Calculated properties

formula & symmetry & case & functional & magnetization M [Bohr magnetons per atom] \\
\hline
PtCo2Fe3 & P-3m1 & constrained to the Fe3Co2Ni lattice & PBEsol & 1.95 \\